DFT results

Within r2SCAN meta-GGA, MnHfO₄ (010) in P2/c, monoclinic (10.3 Å film) (remark: not the ground state) is found to have a largest atomic spin magnetic moment of 2.555 Bohr magnetons.
Within HSE06 hybrid DFT, a neutral As-on-In antisite (next to 6 As) in In3As2Sb in P-3m1 (24-atom cell) is found to have a density of electronic states g(E) within roughly 0.4 eV on either side of the Fermi level of 0.356 states/eV per atom.
Within r²SCAN+rVV10, RhIr₂Fe in I4/mmm, tetragonal is found to have a V/N of 13.5 A^3/atom.
Within WC, CsRb2Ag3As2 in R-3m is found to have a formation enthalpy of -0.40 eV per atom.
Within DFT (PBEsol), Zn₂CoSc₃ in P4/mmm, tetragonal is found to have an a-axis length of 3.193 angstrom, a lattice constant c of 9.914 angstrom, a mass density of 5.332 g/cm3, a mean NN distance of 2.770 angstrom and a minimum atomic pair distance r_min of 2.702 angstrom.
Within r2SCAN meta-GGA, the neutral V_As defect (8-fold site) in Cd₂Ba₂As₃ in C2/m, monoclinic (42-atom cell, from the pure elements) is found to have an E_form of 1.91 eV.
TlNaCsSb in R3m, rhombohedral was studied in DFT (PBEsol) (remark: doubtful), where its electron band mass equals 0.29 m₀.
Within r2SCAN meta-GGA, the neutral V_Sc defect (14-fold site) in AgPd₄Sc₃ in R3̄m, rhombohedral (32-atom cell) is found to have a density of electronic states g(E) within roughly 0.4 eV on either side of the Fermi level of 0.538 states/eV per atom.
Within DFT (PBEsol), Na₂KP in Pmmn, orthorhombic is found to have a V/N of 27.5 A^3/atom.
Within DFT (PBEsol), the Co_Zn defect in ilmenite-type SnZnO₃ (1 in 8) is found to have a substitution energy of 1.94 eV.
Within HSE06 hybrid DFT, Pt₃Sb₂ (110) in Ibam, orthorhombic (11.1 Å film) is found to have a work function of 4.58 eV.
Within BEEF-vdW, Re substituting for Y in YSi2 in P6/mmm (25% Re) is found to have a density of electronic states g(E) within roughly 0.4 eV on either side of the Fermi level of 0.422 states/eV per atom.
Within r²SCAN-L, a neutral Ga vacancy (site 2 of 2) in InGa3N2As2 in Cmm2 (32-atom cell) is found to have a density of electronic states g(E) within roughly 0.4 eV on either side of the Fermi level of 0.188 states/eV per atom.
PtZnCaGe₂ in I4̄m2, tetragonal was studied in DFT (PBEsol), where its min. optical phonon freq. at Γ (imag. as negative) equals 24.17 cm-1.
Within DD-PBE0, a neutral Sc interstitial in Sc2S3 in R-3 (30-atom cell) is found to have a calculated largest energy gap near the Fermi level of 1.350 eV and a calculated occupied-unoccupied gap of 0.000 eV. In experiments on undoped Sc2S3 (Fddd), the band gap is 2.8 eV.
The (001) surface of Y2C in Fd-3m (7.7 Å film) was studied in MS0 (remark: doubtful: it includes the strain energy of another functional's geometry), where its surface formation energy equals 0.88 J m⁻².